Simulation summary

Q: What does G0W0@r²SCAN (with r²SCAN's spin-orbit coupling added) give for GeSi7 (P-43m)?
A: The calculated G0W0+SOC direct band gap is 1.09 eV and the lowest direct bandgap relative to the fundamental bandgap (one-shot GW with spin-orbit interaction) is 0.00 eV.

Q: What does G0W0@r²SCAN (with r²SCAN's spin-orbit coupling added) give for ZnCd2MgTe4 (I-4)?
A: The calculated G0W0+SOC direct band gap is 2.25 eV and the lowest direct bandgap relative to the fundamental bandgap (one-shot GW with spin-orbit interaction) is 0.00 eV.

Q: What does G0W0@r²SCAN (with r²SCAN's spin-orbit coupling added) give for GaCd2AgTe4 (I-42m)?
A: The calculated G0W0+SOC direct band gap is 1.43 eV and the lowest direct bandgap relative to the fundamental bandgap (one-shot GW with spin-orbit interaction) is 0.00 eV.

Task: estimate the G0W0@r²SCAN (with r²SCAN's spin-orbit coupling added) result for wurtzite ZnS (P63mc).
Answer: calculated G0W0+SOC direct band gap 3.75 eV and lowest direct bandgap relative to the fundamental bandgap (one-shot GW with spin-orbit interaction) 0.00 eV

Q: What does G0W0@r²SCAN (with r²SCAN's spin-orbit coupling added) give for Mg4Se3S (R3m)?
A: The calculated G0W0+SOC direct band gap is 4.58 eV and the lowest direct bandgap relative to the fundamental bandgap (one-shot GW with spin-orbit interaction) is 0.00 eV.

Task: estimate the G0W0@r²SCAN (with r²SCAN's spin-orbit coupling added) result for InCa2SbN4 (Pmn21).
Answer: calculated G0W0+SOC direct band gap 2.04 eV and lowest direct bandgap relative to the fundamental bandgap (one-shot GW with spin-orbit interaction) 0.00 eV

Q: What does G0W0@r²SCAN (with r²SCAN's spin-orbit coupling added) give for ZnMg2N2 (I4/mmm)?
A: The calculated G0W0+SOC direct band gap is 1.68 eV and the lowest direct bandgap relative to the fundamental bandgap (one-shot GW with spin-orbit interaction) is 0.08 eV.

Task: estimate the G0W0@r²SCAN (with r²SCAN's spin-orbit coupling added) result for Nb2Sn3CdO9 (Cm).
Answer: calculated G0W0+SOC direct band gap 3.82 eV and lowest direct bandgap relative to the fundamental bandgap (one-shot GW with spin-orbit interaction) 0.30 eV

Task: estimate the G0W0@r²SCAN (with r²SCAN's spin-orbit coupling added) result for ZnLa2BaO5 (I4/mcm).
Answer: calculated G0W0+SOC direct band gap 5.62 eV and lowest direct bandgap relative to the fundamental bandgap (one-shot GW with spin-orbit interaction) 0.29 eV

Q: What does G0W0@r²SCAN (with r²SCAN's spin-orbit coupling added) give for Y2TeSe2 (Immm)?
A: The calculated G0W0+SOC direct band gap is 2.96 eV and the lowest direct bandgap relative to the fundamental bandgap (one-shot GW with spin-orbit interaction) is 0.46 eV.

Q: What does G0W0@r²SCAN (with r²SCAN's spin-orbit coupling added) give for GaZn2AgSe4 (Cm)?
A: The calculated G0W0+SOC direct band gap is 1.06 eV and the lowest direct bandgap relative to the fundamental bandgap (one-shot GW with spin-orbit interaction) is 0.00 eV.

Task: estimate the G0W0@r²SCAN (with r²SCAN's spin-orbit coupling added) result for BiAl2As (I-42d).
Answer: calculated G0W0+SOC direct band gap 1.33 eV and lowest direct bandgap relative to the fundamental bandgap (one-shot GW with spin-orbit interaction) 0.00 eV

Q: What does G0W0@r²SCAN (with r²SCAN's spin-orbit coupling added) give for Ga2Te5 (I4/m)?
A: The calculated G0W0+SOC direct band gap is 1.60 eV and the lowest direct bandgap relative to the fundamental bandgap (one-shot GW with spin-orbit interaction) is 0.03 eV.

Task: estimate the G0W0@r²SCAN (with r²SCAN's spin-orbit coupling added) result for Ti3Sr2O8 (C2/m).
Answer: calculated G0W0+SOC direct band gap 3.91 eV and lowest direct bandgap relative to the fundamental bandgap (one-shot GW with spin-orbit interaction) 0.24 eV

Task: estimate the G0W0@r²SCAN (with r²SCAN's spin-orbit coupling added) result for TlKSiSe3 (C2/m).
Answer: calculated G0W0+SOC direct band gap 3.39 eV and lowest direct bandgap relative to the fundamental bandgap (one-shot GW with spin-orbit interaction) 0.31 eV

Task: estimate the G0W0@r²SCAN (with r²SCAN's spin-orbit coupling added) result for Sc2Ge2O7 (P21/c).
Answer: calculated G0W0+SOC direct band gap 6.97 eV and lowest direct bandgap relative to the fundamental bandgap (one-shot GW with spin-orbit interaction) 0.00 eV

Task: estimate the G0W0@r²SCAN (with r²SCAN's spin-orbit coupling added) result for Sr3AsP (P21/c).
Answer: calculated G0W0+SOC direct band gap 1.37 eV and lowest direct bandgap relative to the fundamental bandgap (one-shot GW with spin-orbit interaction) 0.00 eV

Q: What does G0W0@r²SCAN (with r²SCAN's spin-orbit coupling added) give for Rb2TeSe4 (C2/m)?
A: The calculated G0W0+SOC direct band gap is 2.08 eV and the lowest direct bandgap relative to the fundamental bandgap (one-shot GW with spin-orbit interaction) is 0.13 eV.

Task: estimate the G0W0@r²SCAN result for rock-salt CaS (Fm-3m).
Answer: calculated G0W0+SOC direct band gap 5.33 eV and lowest direct bandgap relative to the fundamental bandgap (one-shot GW with spin-orbit interaction) 0.91 eV

Task: estimate the G0W0@r²SCAN (with r²SCAN's spin-orbit coupling added) result for Sr3As4 (Fdd2).
Answer: calculated G0W0+SOC direct band gap 1.61 eV and lowest direct bandgap relative to the fundamental bandgap (one-shot GW with spin-orbit interaction) 0.27 eV

Task: estimate the G0W0@r²SCAN (with r²SCAN's spin-orbit coupling added) result for scheelite ZrGeO4.
Answer: calculated G0W0+SOC direct band gap 6.48 eV and lowest direct bandgap relative to the fundamental bandgap (one-shot GW with spin-orbit interaction) 0.16 eV

Q: What does G0W0@r²SCAN (with r²SCAN's spin-orbit coupling added) give for Nb2SrO4 (Pbcm)?
A: The calculated G0W0+SOC direct band gap is 2.16 eV and the lowest direct bandgap relative to the fundamental bandgap (one-shot GW with spin-orbit interaction) is 0.35 eV.

Q: What does G0W0@r²SCAN give for ScNaSi2O6 (C2/c)?
A: The calculated G0W0+SOC direct band gap is 8.70 eV and the lowest direct bandgap relative to the fundamental bandgap (one-shot GW with spin-orbit interaction) is 0.00 eV.

Q: What does G0W0@r²SCAN (with r²SCAN's spin-orbit coupling added) give for CdHgSeS (R3m)?
A: The calculated G0W0+SOC direct band gap is 0.49 eV and the lowest direct bandgap relative to the fundamental bandgap (one-shot GW with spin-orbit interaction) is 0.00 eV.